Computed values

Crystal & Symmetry & Case & Theory & Remark & Principal ¹¹⁹Sn hyperfine coupling constant of smallest magnitude [MHz] & Intermediate-magnitude principal value of the ¹¹⁹Sn hyperfine tensor [MHz] & Largest-magnitude ¹¹⁹Sn A-tensor principal component [MHz] \\
\hline
rutile tin dioxide & P4$_2$/mnm & Ir-for-Sn substitution, charge +1, spin 1, about D2h symmetry, nucleus: Sn with 6 O at 2.05 to 2.09 Å, 3.21 Å from the atom with the most spin, mean of 2 alike & hybrid DFT (HSE06) & the isotropic part lacks core polarization & 60.2 & 61.4 & 63.0 \\